First-principles data

* MoW3TeSe7 (#6): PBE+D3(BJ) lattice constant a 5.980 Å, lattice constant b 3.298 Å, lattice constant c 12.77 Å, density 8.761 g/cm³, mean distance to the nearest neighbour 2.558 Å, β of the conventional cell 92.19 °
* ordered W0.5Mo0.5O3, 2D form, -1.5% in-plane biaxial strain: RPBE energy relative to the unstrained cell 4.305 meV/atom, mean in-plane stress, positive in tension -2.660 N/m
* BaSrHfTiO6 (Pmmm), -0.75% uniaxial strain along [001]: DFT (PBE) longest distance from Ti to its first shell of neighbours 2.058 Å, mean transverse strain 0.186 %
* Ge3Si (P-4m2): SevenNet-0 (machine-learned potential) elastic constant C44 24.42 GPa, Poisson's ratio (Hill average) 0.322, Vickers hardness (empirical estimate) 3.577 GPa, longitudinal speed of sound in a polycrystal 4.476 km/s, transverse speed of sound in a polycrystal 2.294 km/s, elastic Debye temperature 270.2 K